{"compound": "Ag3OF", "space_group": "P21/c", "method": "r2SCAN meta-GGA", "nearest-neighbour bond length d(Ag–O) [Å]": 2.09, "nearest-neighbour bond length d(Ag–F) [Å]": 2.26}